Simulation summary

r2SCAN gives ZrY2N3 [#194] (remark: the magnetic order is undecided) a magnetic moment per atom of 0.1 μ_B/atom.

r2SCAN gives Al2OsFe2 [#139] a magnetic moment per atom of 0.0 μ_B/atom.

r2SCAN predicts that Al6La4SrO16 [#6] has a magnetic moment per atom of 0.0 μ_B/atom.

HSE06+D3 gives Ga2SiTe [#122] a magnetic moment per atom of 0.0 μ_B/atom.

PBEsol gives Ba3BeO5 [#4] a magnetic moment per atom of 0.0 μ_B/atom.

r2SCAN predicts that VRu2Si [#225] (remark: the magnetic order is undecided) has a magnetic moment per atom of 0.0 μ_B/atom.

r2SCAN predicts that Hf2TlS4 [#62] has a magnetic moment per atom of 0.0 μ_B/atom.

r2SCANh predicts that HfAgCsTe3 [#63] has a magnetic moment per atom of 0.0 μ_B/atom.

r2SCAN predicts that W20Ta14CsSb4 [#123] has a magnetic moment per atom of 0.0 μ_B/atom.

r2SCAN+rVV10 predicts that Bi2TlTe4 [#166] has a magnetic moment per atom of 0.0 μ_B/atom.

r2SCAN gives Y2Ni2O7 [Imma] a magnetic moment per atom of 0.0 μ_B/atom.

r2SCAN gives Cu4Ni20Ta4NaTe4 [#123] a magnetic moment per atom of 0.0 μ_B/atom.

r2SCAN+rVV10 gives SnGeSi8 [#82] a magnetic moment per atom of 0.0 μ_B/atom.

HSE06+D3 predicts that N8O16ClF48P7 [#65] has a magnetic moment per atom of 0.0 μ_B/atom.

r2SCAN+rVV10 gives Pt3ScK [#99] a magnetic moment per atom of 0.0 μ_B/atom.

PBEsol predicts that Ba2Zr2Al7As [P-3m1] has a magnetic moment per atom of 0.0 μ_B/atom.

r2SCAN gives W3BaN6 [#189] (remark: the magnetic order is undecided) a magnetic moment per atom of 0.0 μ_B/atom.

r2SCAN+rVV10 gives SnGa2ZnAs2P2 [#5] a magnetic moment per atom of 0.0 μ_B/atom.

r2SCAN gives Nb35WN18 [Cm] a magnetic moment per atom of 0.0 μ_B/atom.

r2SCAN gives Ba2AgP [R-3m] a magnetic moment per atom of 0.0 μ_B/atom.

r2SCAN gives Cu8Sm3KSi6As2 [#123] (remark: 4f moments left out) a magnetic moment per atom of 0.0 μ_B/atom.

r2SCAN+rVV10 predicts that Mg32InBi26 [P-31m] has a magnetic moment per atom of 0.0 μ_B/atom.

r2SCAN+rVV10 gives Pb2SrS3 [#71] a magnetic moment per atom of 0.0 μ_B/atom.

r2SCANh predicts that TlCaSn2S6O24 [#146] has a magnetic moment per atom of 0.0 μ_B/atom.

HSE06 gives AlInAg2O4 [#164] a magnetic moment per atom of 0.0 μ_B/atom.

r2SCAN gives Mn5Co6Si [Immm] a magnetic moment per atom of 1.8 μ_B/atom.

r2SCAN+rVV10 predicts that Pb13Bi10Te15 [Cm] has a magnetic moment per atom of 0.1 μ_B/atom.

r2SCAN gives LuCo2P2 [I4/mmm] a magnetic moment per atom of 0.0 μ_B/atom.

r2SCAN predicts that aluminum selenide [#9] has a magnetic moment per atom of 0.0 μ_B/atom.

r2SCAN+rVV10 gives CrNaAs [#129] a magnetic moment per atom of 0.0 μ_B/atom.

r2SCAN predicts that PbInNi3S2 [#166] has a magnetic moment per atom of 0.0 μ_B/atom.

r2SCAN+U+rVV10 predicts that (H3O)PbFe5(HSO4)6(SO4)6 [P1] (remark: the magnetic order is undecided) has a magnetic moment per atom of 0.1 μ_B/atom.